First-principles data

amorphous In2O3, O atom (bonded to 3 In; 3.03 Å from the defect) at an O vacancy holding two H (charge 0; as two H on metals; the missing O was bonded to 4 In; nearest metals In at 2.0 Å, In at 2.2 Å, In at 2.3 Å, In at 2.6 Å and In at 3.7 Å) by LAK on r2SCAN geometries (remark: such values missed their lab check; a learned potential made the glass) => nuclear quadrupole coupling constant C_Q of ¹⁷O 3.58 MHz
InGaZnO4 with an amorphous structure, O atom (bonded to 1 In, 1 Ga and 2 Zn; 3.45 Å from the defect) at an O vacancy holding one H (charge +1; as H on metal; the missing O was bonded to 2 In, 1 Ga and 1 Zn; nearest metals Ga at 1.7 Å, In at 2.4 Å, Zn at 2.6 Å, In at 2.8 Å and Zn at 3.2 Å) by DFT (r2SCAN) (remark: such values missed their lab check; a learned potential made the glass; the sign means little, as η is near 1) => nuclear quadrupole coupling constant C_Q of ¹⁷O 3.16 MHz, EFG asymmetry parameter η 0.95